Calculated properties

| Formula | Case | Functional | Remark | Result |
|---|---|---|---|---|
| bond scission of adsorbed SiH₃SiH₂SiH₂ that gives SiH₂SiH₂* and SiH₃* on Si-terminated C54-type TiSi₂(111) | - | optB88-vdW//rev-vdW-DF2 | not checked against measurements | ΔrE for separately adsorbed species -0.16 eV |
| O-transfer step from adsorbed CF₂O to the Rh(111) surface, CF₂O* → CF₂* + O* | - | r2SCAN+rVV10//rev-vdW-DF2 | not checked against measurements; the slab's lower magnetic state isn't used | ΔrE for separately adsorbed species -0.09 eV |
| fluorinated α-Al2O3(0001), with 15.3 bridging F per nm² | etch step *AlF3 + *O + HF(g) + H2O(g) → *AlF3-F + *O-H + H2O(g) (HF splitting its H-F bond over AlF3 and O, with H2O as the proton's relay), 1.37 nm² cell | HSE06-D3(BJ)//r2SCAN+rVV10 | not checked against measurements; a surface atom is also pulled from its site | ΔE (separated reactants → separated products) 0.44 eV; energy of the adsorbed products relative to the separated reactants -0.41 eV; desorption energy of the gas-phase product 0.85 eV |
| *TiI₄ + *AlI₂ → *AlI₃ + *TiI₃ on Al-terminated Al₃Ti(110) | - | optB88-vdW//rev-vdW-DF2 | this method puts whole depositions too far uphill | ΔrE for separately adsorbed species -0.04 eV |
| bare (111) face of copper | reaction Hf(NMe2)4 → C8H23HfN4* + H* (by C-H scission; Hf(NMe2)4 = tetrakis(dimethylamido)hafnium) at a full inhibitor layer of thiophene (bound by thiophene → C4H3S* + ½ H2; 4.7 per nm²), 1.48 nm² supercell | rev-vdW-DF2//r2SCAN+rVV10 | not checked against measurements; a product has no bond to the surface, and might desorb; the inhibitors move aside, over an unknown barrier | final-state energy with products adsorbed, relative to reactants at infinite separation 0.96 eV |
| reaction Ti(N(CH3)2)* + H* → Ti* + HN(CH3)2* on Si-terminated TiSi(210) (axes b < c < a) | - | r2SCAN+rVV10//rev-vdW-DF2 | this method puts whole depositions too far uphill | ΔrE for separately adsorbed species 0.51 eV |
| the reaction RuCp(CO)2* → RuCp(CO)* + CO* on Ru(10-15) | - | optB88-vdW//rev-vdW-DF2 | this method puts whole depositions too far uphill | ΔrE for separately adsorbed species -0.61 eV |
| silicon (100)-(2×1) with a single hydrogen on each dimer atom | etch step (*Si)SiCl3 + Cl(g) → *Si• + SiCl4(g) (Cl• breaking the last Si-Si back bond; once the site has reacted with 2 HCl), 1.18 nm² surface cell | r2SCAN+rVV10 | not checked against measurements; its electronic state is in doubt; without the halogen atom's spin-orbit coupling | reaction energy before product desorption, relative to the separated reactants -2.64 eV |
| surface reaction cyclo[CH₂CH₂CH₂CHCH]* → cyclo[CH₂CH₂CHCHCH]* + H* over the Si-terminated (101̄2) plane of NbSi₂ | - | optB88-vdW//rev-vdW-DF2 | not checked against measurements | ΔrE for separately adsorbed species -0.02 eV |
| a-HfO₂ (6.7 OH/nm²) | reaction OH* + HCOOH → O2CH* + H2O, 1.19 nm² supercell | ωB97M-V//r2SCAN+rVV10 | not checked against measurements; one patch of a glass that a learned potential made | final-state energy with products adsorbed, relative to reactants at infinite separation -1.61 eV; ΔE_rxn (separated reactants → separated products) -0.43 eV; desorption energy of the gaseous by-product 1.17 eV |
| surface step MoCl₄* + Al* → MoCl₃* + AlCl* on the (111) face of molybdenum | - | rev-vdW-DF2 | this method puts whole depositions too far uphill | ΔrE for separately adsorbed species -1.75 eV |
| the reaction Ni(CO)4* → Ni(CO)3* + CO* on Al/Ni-terminated NiAl(110) | - | rev-vdW-DF2 | this method puts whole depositions too far uphill | ΔrE for separately adsorbed species -1.61 eV |